crystal	case	theory	remark	result
Si(111) surface with each topmost Si atom bonded to one H atom	etch step (*Si)3Si• + CH3F(g) → (*Si)3SiF + CH3(g) (the dangling bond taking F from CH3F), 1.15 nm² slab model	r2SCAN+rVV10	its k-points omit Γ, so the gap may be too wide	theoretical E_gap (thin slab, incl. surface states, before reaction) 1.10 eV; theoretical E_gap (thin slab, incl. surface states, TS) 0.62 eV; theoretical Eg (thin slab with surface states, after the step, any gaseous product desorbed) 1.42 eV
amorphous SiO2 surface with a coverage of 4.1 OH/nm²	etch step (*O)SiF3 + CF4(g) → *OCF3 + SiF4(g) (CF4 breaking the last Si-O back bond; once the site has reacted with 2 HF), surface Si with pre-reaction bonds to F of 1.56, 1.57 and 1.57 Å and to O of 1.60 Å, of which the 1.60 Å one breaks, lateral cell area 1.45 nm²	HSE06-D3(BJ)//r2SCAN+rVV10	one patch of a glass that a learned potential made; one site of one small amorphous model; the surface is metastable, as it has a lower form	theoretical E_gap (thin slab, incl. surface states, before reaction) 7.52 eV; slab HOMO energy vs. vacuum before the reaction step -9.15 eV; lowest unoccupied level of the slab relative to the vacuum level before reaction -1.62 eV; theoretical E_gap (thin slab, incl. surface states, TS) 3.58 eV; theoretical Eg (thin slab with surface states, after the step, any gaseous product desorbed) 7.54 eV; highest occupied orbital energy ε_HOMO of the slab relative to E_vac (post-step, any volatile product removed) -9.29 eV